Task: estimate the r²SCAN+rVV10 result for the K3SbTe3 (201) surface in P213, no. 198.
Answer: surface energy 0.32 J/m²

Q: What does r²SCAN+rVV10 give for the Ag2HgPbSTe3 (11-1) surface in Cm, no. 8?
A: The surface energy is 0.28 J/m².

Task: estimate the r²SCAN+D4 result for rhombohedral Sb2Se3.
Answer: density 5.83 g/cm³
Measurements on Sb2Se3 (orthorhombic, Pnma) find a density of 5.81 g/cm³.

Task: estimate the DFT (r2SCAN) result for gamma-NOTa (remark: no self-trapped carrier was found).
Answer: electron self-trapping energy 0.00 eV and self-trapping energy of an electron on a metal or metalloid 0.00 eV

Task: estimate the DFT (r2SCAN) result for the Ga2LaRh3 (11-21) surface in P6/mmm, no. 191.
Answer: surface energy 1.56 J/m²

Q: What does r²SCAN+rVV10 give for Li2Mg3Si2 in R-3m, no. 166?
A: The volume is 17.7 Å³ per atom.

Task: estimate the DFT (r2SCAN) result for the Ga4Hf2Ti3 (10-1) surface in P21/c, no. 14.
Answer: surface energy 2.00 J/m²

Task: estimate the DFT (r2SCAN) result for BLaPt4 in P6/mmm, no. 191.
Answer: shear modulus 71 GPa and Young's modulus 189 GPa